DFT results

According to r2SCAN+rVV10, CaMnFeSi2 in I-4m2 has a density of states within about 0.4 eV of the Fermi level of 0.460 states/eV per atom, a spin polarisation near the Fermi level of -15.94 % and a largest spin moment on one atom of 2.683 μB.

According to r2SCAN-L, Hf2Mo2C3Si in P3m1 has a density of states within about 0.4 eV of the Fermi level of 0.440 states/eV per atom.

According to r2SCAN+SOC, TaW5Mo2 in Pbam has a density of states within about 0.4 eV of the Fermi level of 0.398 states/eV per atom.

At the DFT (r2SCAN) level, substitutional As in hcp Ti (1 in every 36 substituted) shows a density of states within about 0.4 eV of the Fermi level of 1.124 states/eV per atom.

At the DFT (LDA) level, a neutral native Sn interstitial in La12AlSn3 in P4/mmm (periodic cell with 32 atoms) shows a density of states within about 0.4 eV of the Fermi level of 1.043 states/eV per atom.

At the BLYP level, TiV3In2C2 in P3m1 shows a density of states within about 0.4 eV of the Fermi level of 0.654 states/eV per atom.

According to DFT-PBEsol, Nb incorporated on the Ti sublattice (site 2 of 2) in Ti2MoAl5 in P4/mmm (1 in every 8 substituted) has a density of states within about 0.4 eV of the Fermi level of 0.705 states/eV per atom.

According to SOGGA, a neutral As vacancy (3-fold site) in Sr3Cu4As4 in P-3m1 (33-atom cell) has a density of states within about 0.4 eV of the Fermi level of 0.394 states/eV per atom.

At the rVV10 level, MoW2ZrS6Te2 in Imm2 shows a density of states within about 0.4 eV of the Fermi level of 0.469 states/eV per atom and an energy of mixing from W3ZrS6Te2 and Mo3ZrS6Te2 in the Imm2 structure of 11.51 meV/atom.

At the DFT (r2SCAN) level, neutral antisite Ni on the Co sublattice (6-fold site) in NiCo2O4 in Imma (periodic cell with 28 atoms) (remark: doubtful) shows a density of states within about 0.4 eV of the Fermi level of 0.418 states/eV per atom, a spin polarisation near the Fermi level of 11.98 %, a net spin moment of the cell of 16 μB and a largest spin moment on one atom of 2.481 μB.

According to rev-vdW-DF2, a neutral missing B atom in Ru4Al3B2 in P4/mmm (periodic cell with 36 atoms) has a density of states within about 0.4 eV of the Fermi level of 0.413 states/eV per atom.

According to DFT (r2SCAN), a neutral Cu-on-In antisite in ScCu9In2 in C2/m (36-atom cell) has a density of states within about 0.4 eV of the Fermi level of 0.457 states/eV per atom.

At the mBEEF level, Nb6WRh in Pm-3 shows a density of states within about 0.4 eV of the Fermi level of 0.966 states/eV per atom.

According to MS0, Hf3RhCoCuAl3 in P-6 has a density of states within about 0.4 eV of the Fermi level of 0.404 states/eV per atom.

According to r2SCAN+rVV10, Hf incorporated on the Y sublattice in YNiAl5 in P4/mmm (dopant: Hf, 16.7%) has a density of states within about 0.4 eV of the Fermi level of 0.300 states/eV per atom.

According to HSE12, Cl substituting for C (site 4 of 4) in Ta2TiC3 in P-3m1 (1 in 24) has a density of states within about 0.4 eV of the Fermi level of 0.172 states/eV per atom.

According to vdW-DF-cx, neutral interstitial H in ScHf3Ir12 in P4/mmm (periodic cell with 32 atoms) has a density of states within about 0.4 eV of the Fermi level of 0.774 states/eV per atom.

At the DFT (r2SCAN) level, Na incorporated on the La sublattice in T′-La2CuO4 in I4/mmm (1 in every 10 substituted) shows a density of states within about 0.4 eV of the Fermi level of 0.623 states/eV per atom.

At the optB88-vdW level, HfZr4MoN6 in P3m1 shows a density of states within about 0.4 eV of the Fermi level of 0.421 states/eV per atom.

According to DFT-PBEsol, RhCo in P3m1 has a density of states within about 0.4 eV of the Fermi level of 1.274 states/eV per atom, a spin polarisation near the Fermi level of -12.66 %, a shear modulus (Hill average) of 119.3 GPa, a Young's modulus (Hill average) of 310.0 GPa, an elastic constant C11 of 448.1 GPa and an elastic constant C12 of 173.2 GPa.

According to DFT (LDA), Ni incorporated on the Cu sublattice (site 3 of 4) in Ag2Cu4Al in R3m (dopant: Ni, 25%) has a density of states within about 0.4 eV of the Fermi level of 0.530 states/eV per atom.

At the BEEF-vdW level, Cr incorporated on the Zr sublattice in 1T-ZrTe2 in P-3m1 (1 in every 9 substituted) shows a density of states within about 0.4 eV of the Fermi level of 0.300 states/eV per atom, a spin polarisation near the Fermi level of 5.94 %, a net spin moment of the cell of 2.719 μB and a largest spin moment on one atom of 3.015 μB.

According to DFT-PBEsol, a neutral C vacancy (site 6 of 8) in TaSiC2 in R3m (48-atom cell) has a density of states within about 0.4 eV of the Fermi level of 0.286 states/eV per atom.

According to hybrid DFT (HSE06), P substituting for C (next to 6 Ta) in Zr2Ta2MoC5 in Cm (1 in 15) has a density of states within about 0.4 eV of the Fermi level of 0.276 states/eV per atom.

At the DFT (r2SCAN) level, Si incorporated on the As sublattice (next to 3 Ir and 6 Zr) in ZrIrAs in P31m (1 in every 9 substituted) (remark: doubtful: the average over energy may be far from the value at the Fermi level itself, and can even change the other way) shows a density of states within about 0.4 eV of the Fermi level of 0.545 states/eV per atom.

According to DFT (LDA), Mg5YPt in Cmcm has a density of states within about 0.4 eV of the Fermi level of 0.487 states/eV per atom.

According to DFT (r2SCAN), HfZrPt2Pd4 in P4/mmm has a density of states within about 0.4 eV of the Fermi level of 0.411 states/eV per atom and an energy of mixing from HfPtPd2 and ZrPtPd2 in the P4/mmm structure of 1.369 meV/atom.

According to hybrid DFT (HSE06), Zn incorporated on the Al sublattice (next to 4 Al, 2 Nb and 6 Ti) in Ti2NbAl3 in Cmmm (1 in every 18 substituted) has a density of states within about 0.4 eV of the Fermi level of 0.480 states/eV per atom.

According to DFT-PBEsol, In substituting for Si in Sc3SiC in Pm-3m (12.5% In) has a density of states within about 0.4 eV of the Fermi level of 0.395 states/eV per atom.

According to TPSS, RuRh2Al3 in P4/mmm has a density of states within about 0.4 eV of the Fermi level of 0.297 states/eV per atom.

At the DFT-PBEsol level, Sb6TeSe3 in Pm shows a density of states within about 0.4 eV of the Fermi level of 0.448 states/eV per atom and an energy of mixing from Sb3Te2 and Sb3Se2 in the R-3m structure of 4.429 meV/atom.

According to hybrid DFT (HSE06), YPd4Au3 in Pmma has a density of states within about 0.4 eV of the Fermi level of 0.242 states/eV per atom.